Q: What does rSCAN give for TaB2 (P63/mmc)?
A: The mean density of states in a window of roughly ±0.4 eV centred on E$_F$ is 0.100 states/eV per atom.

Task: estimate the DFT (r2SCAN) result for Pt$_4$La$_4$SbP$_3$ (Imm2, No. 44) (lattice fixed to that of La$_4$Pt$_4$SbAs$_3$).
Answer: mean density of states in a window of roughly ±0.4 eV centred on E$_F$ 0.340 states/eV per atom

Q: What does DFT (PBEsol) give for In$_3$Se$_2$S$_2$ (C2/m, No. 12)?
A: The mean density of states in a window of roughly ±0.4 eV centred on E$_F$ is 0.190 states/eV per atom.

Q: What does vdW-DF2 give for MoZrSe$_4$ (Pmmn, No. 59)?
A: The mean density of states in a window of roughly ±0.4 eV centred on E$_F$ is 0.613 states/eV per atom.

Task: estimate the DFT (PBEsol) result for AlZnFe (Fmm2, No. 42) (remark: doubtful: the average over energy may be far from the value at the Fermi level itself, and can even change the other way).
Answer: mean density of states in a window of roughly ±0.4 eV centred on E$_F$ 0.752 states/eV per atom

Q: What does r2SCAN+D4 give for InAgCu$_3$ (Cm, No. 8)?
A: The mean density of states in a window of roughly ±0.4 eV centred on E$_F$ is 0.268 states/eV per atom and the enthalpy of mixing ΔH$_{mix}$ from the I4/m end members Ag$_4$In and Cu$_4$In is 54.32 meV/atom.

Task: estimate the hybrid DFT (HSE06) result for AlMo$_2$NbC$_2$ (P6$_3$/mmc, No. 194).
Answer: mean density of states in a window of roughly ±0.4 eV centred on E$_F$ 0.406 states/eV per atom

Q: What does optB88-vdW give for Al$_2$B$_5$N$_6$P (R3m, No. 160) (biaxially strained by -1.5% in the (0001) plane)?
A: The mean density of states in a window of roughly ±0.4 eV centred on E$_F$ is 0.043 states/eV per atom.

Q: What does r2SCAN+rVV10 give for SnNi$_4$Ag (F$\bar{4}$3m, No. 216)?
A: The mean density of states in a window of roughly ±0.4 eV centred on E$_F$ is 1.024 states/eV per atom.

Task: estimate the DFT-LDA result for Mn4Zn3GaGe4 (Amm2).
Answer: mean density of states in a window of roughly ±0.4 eV centred on E$_F$ 0.488 states/eV per atom, spin polarization P close to the Fermi level -23.57 % and largest local magnetic moment (spin contribution) 2.453 Bohr magnetons

Q: What does hybrid DFT (HSE06) give for Sc2Ni5RhB4 (Cmmm)?
A: The mean density of states in a window of roughly ±0.4 eV centred on E$_F$ is 0.342 states/eV per atom, the G$_{VRH}$ is 120.2 GPa, the aggregate Young's modulus Y (VRH) is 305.1 GPa, the max. Γ phonon freq. (computed cell) is 715.0 cm-1, the ν (Hill average) is 0.269 and the longitudinal sound velocity v$_l$ (polycrystalline) is 7.441 km/s.

Q: What does r2SCAN+rVV10 give for InRh$_2$Nb$_2$ (I4/mmm, No. 139)?
A: The mean density of states in a window of roughly ±0.4 eV centred on E$_F$ is 0.807 states/eV per atom.

Task: estimate the r2SCAN+rVV10 result for MnScLi$_2$Se$_4$ (P2/m, No. 10).
Answer: mean density of states in a window of roughly ±0.4 eV centred on E$_F$ 0.230 states/eV per atom, spin polarization P close to the Fermi level 91.58 % and largest local magnetic moment (spin contribution) 4.029 Bohr magnetons

Q: What does DFT (r2SCAN) give for MnCd3O4 (Pmmm)?
A: The mean density of states in a window of roughly ±0.4 eV centred on E$_F$ is 0.087 states/eV per atom and the largest local magnetic moment (spin contribution) is 4.383 Bohr magnetons.

Task: estimate the DFT (PBEsol) result for La3PSeS (C2).
Answer: mean density of states in a window of roughly ±0.4 eV centred on E$_F$ 0.462 states/eV per atom, max. Γ phonon freq. (computed cell) 266.8 cm-1 and enthalpy of mixing ΔH$_{mix}$ from the Immm end members La$_3$PSe$_2$ and La$_3$PS$_2$ 4.797 meV/atom

Q: What does DFT (r2SCAN) give for ZrSc (Pmma) (3 + 3 superlattice)?
A: The mean density of states in a window of roughly ±0.4 eV centred on E$_F$ is 1.227 states/eV per atom.

Q: What does DFT (PBEsol) give for Sn$_2$InNi$_3$ (R32, No. 155)?
A: The mean density of states in a window of roughly ±0.4 eV centred on E$_F$ is 0.512 states/eV per atom and the max. Γ phonon freq. (computed cell) is 248.4 cm-1.

Q: What does WC give for Nb$_6$CN$_5$ (R32, No. 155)?
A: The mean density of states in a window of roughly ±0.4 eV centred on E$_F$ is 0.333 states/eV per atom.

Q: What does PBEsol+SOC give for Sr2RuCdO6 (C2/m)?
A: The mean density of states in a window of roughly ±0.4 eV centred on E$_F$ is 0.394 states/eV per atom, the largest local magnetic moment (spin contribution) is 1.244 Bohr magnetons and the maximum magnitude of the site-projected orbital moment is 0.088 Bohr magnetons.

Task: estimate the DFT (PBEsol) result for Ni$_3$CoSi$_8$ (Pm$\bar{3}$m, No. 221) (ε_[110] = -2.25%, uniaxial).
Answer: mean density of states in a window of roughly ±0.4 eV centred on E$_F$ 0.173 states/eV per atom, E(ε) − E(0) 4.454 meV/atom and axial stress under uniaxial loading (tensile positive) -4.967 GPa

Q: What does DFT (PBEsol) give for Pd3LiAg2O6 (P2/m)?
A: The mean density of states in a window of roughly ±0.4 eV centred on E$_F$ is 0.374 states/eV per atom, the G$_{VRH}$ is 21.33 GPa, the aggregate Young's modulus Y (VRH) is 60.51 GPa, the ν (Hill average) is 0.418, the longitudinal sound velocity v$_l$ (polycrystalline) is 4.630 km/s and the S-wave velocity of the polycrystalline material is 1.734 km/s.

Task: estimate the OFR2 result for CrMoSi4C6 (P3m1).
Answer: mean density of states in a window of roughly ±0.4 eV centred on E$_F$ 0.239 states/eV per atom, spin polarization P close to the Fermi level 11.35 % and largest local magnetic moment (spin contribution) 2.063 Bohr magnetons

Q: What does hybrid DFT (HSE06) give for Au$_2$Mo$_3$Ta (Amm2, No. 38)?
A: The mean density of states in a window of roughly ±0.4 eV centred on E$_F$ is 0.510 states/eV per atom and the max. Γ phonon freq. (computed cell) is 242.2 cm-1.

Task: estimate the r2SCAN+SOC result for Pt$_3$RhB$_4$ (C222, No. 21).
Answer: mean density of states in a window of roughly ±0.4 eV centred on E$_F$ 0.235 states/eV per atom

Q: What does DFT-LDA give for CrV$_3$Zr$_4$Ge$_4$ (C2/m, No. 12)?
A: The mean density of states in a window of roughly ±0.4 eV centred on E$_F$ is 0.558 states/eV per atom.

Task: estimate the vdW-DF-cx result for Ga$_4$Zr$_3$HfSb$_4$ (I4mm, No. 107).
Answer: mean density of states in a window of roughly ±0.4 eV centred on E$_F$ 0.643 states/eV per atom

Q: What does r2SCAN+D3(BJ)-ATM+SOC give for Ag$_3$CuScMg (R3m, No. 160)?
A: The mean density of states in a window of roughly ±0.4 eV centred on E$_F$ is 0.492 states/eV per atom and the enthalpy of mixing ΔH$_{mix}$ from the F$\bar{4}$3m end members MgScCu$_4$ and MgScAg$_4$ is 31.19 meV/atom.

Q: What does hybrid DFT (HSE06) give for Cd3Pt2Au (P4/mmm)?
A: The mean density of states in a window of roughly ±0.4 eV centred on E$_F$ is 0.225 states/eV per atom and the max. Γ phonon freq. (computed cell) is 170.8 cm-1.

Q: What does HSE12s give for AgCuMg$_2$Ba$_2$ (Imma, No. 74)?
A: The mean density of states in a window of roughly ±0.4 eV centred on E$_F$ is 0.696 states/eV per atom and the enthalpy of mixing ΔH$_{mix}$ from the P4/nmm end members BaMgCu and BaMgAg is 3.743 meV/atom.

Q: What does DFT (r2SCAN) give for Co$_4$Sc$_2$BCSi$_2$ (Amm2, No. 38)?
A: The mean density of states in a window of roughly ±0.4 eV centred on E$_F$ is 0.421 states/eV per atom, the max. Γ phonon freq. (computed cell) is 550.1 cm-1 and the enthalpy of mixing ΔH$_{mix}$ from the I4mm end members ScCo$_2$BSi and ScCo$_2$CSi is -6.024 meV/atom.

Q: What does rSCAN give for InPt$_5$ (P2/m, No. 10)?
A: The mean density of states in a window of roughly ±0.4 eV centred on E$_F$ is 0.802 states/eV per atom.

Task: estimate the DFT (r2SCAN) result for CuTi$_2$Zr$_3$ (P4/mmm, No. 123).
Answer: mean density of states in a window of roughly ±0.4 eV centred on E$_F$ 1.109 states/eV per atom and max. Γ phonon freq. (computed cell) 227.6 cm-1